Calculated properties

Al5V2 (space group No. 127), under uniaxial strain of -0.5% in the [100] direction by MACE-MPA-0 (machine-learned potential) -> strain energy 0.258 meV per atom, σ_uniaxial (tensile > 0) -1.055 GPa
ZrWS4, nanosheet, using the WMoS4 cell parameters by vdW-DF-cx -> mean density of states in a window of roughly ±0.2 eV centred on EF 0.461 states/eV per atom
ordered ZnTe0.5S0.25Se0.25 (space group No. 1) by PBE+D4 -> electron band mass 0.11 m_0
MoTiTe4 (space group No. 164), -2% biaxial strain parallel to (0001) by rev-vdW-DF2 -> out-of-plane strain normal to (0001) 1.917 %
hcp Cu (space group P63/mmc) by GFN1-xTB (tight binding) (remark: without LO-TO splitting) -> maximum zone-center phonon frequency (no LO-TO splitting) 147 cm-1
Zn2MgCd3O6 (space group No. 157), under uniaxial strain of -1% in the [11-20] direction by PBEsol -> lowest Γ-point phonon frequency excluding acoustic modes (imaginary reported as negative) 67.36 cm-1
ordered ZrSn0.5Si0.5O4 (space group No. 119), +2% biaxial strain in (001), no Poisson relaxation by rigid-ion Morse (force field) -> strain energy 15.33 meV per atom, average in-plane normal stress (+ tensile, − compressive) 9.575 GPa
tungsten mononitride (space group No. 194), under uniaxial strain of +0.75% in the [1-100] direction by PBE -> strain averaged over the two transverse directions -0.184 %
MoW2Si6 (space group No. 21) by PBEsol -> B0 230 GPa
Ni3PdSiGe3 (space group No. 6) by MACE-MPA-0 (machine-learned potential) -> volume 14.0 Å³ per atom
Hf3GeO8 (space group No. 25), using the Hf3SnO8 cell parameters by PBE -> electron band mass 0.45 m_0
RuFe (space group Cm), +0.5% biaxial strain in the (001) plane by PBEsol (remark: doubtful) -> largest Fe–ligand distance in the first coordination shell 2.633 Å, out-of-plane strain normal to (001) -0.411 %